Simulation summary

With DFT (PBEsol), we obtain for Au3Ag2In (11-20) [#187] (7.4 Å thick film) a work function φ of 4.56 eV. Calculations on Ta3Cr (110) [#123] (4.5 Å thick film) with DFT (PBEsol) yield a work function φ of 4.63 eV. With DFT (r2SCAN), we obtain for Hf2Nb2CN2 (100) [#44] (8.8 Å thick film) a work function φ of 3.12 eV. Calculations on nickel monoboride (110) [#62] (7.8 Å thick film) with BEEF-vdW yield a work function φ of 5.46 eV.